First-principles data

* AlCo₂O₆Tl (C2/m): r2SCAN+rVV10 largest local moment 0.55 Bohr magnetons, saturation magnetization 0.00 T
* Gd₂O₇Rb₈ (P2₁/c): r2SCAN meta-GGA largest local moment 6.79 Bohr magnetons, saturation magnetization 0.00 T, ferromagnetic stabilization energy relative to the lowest competing magnetic order -1 meV per magnetic atom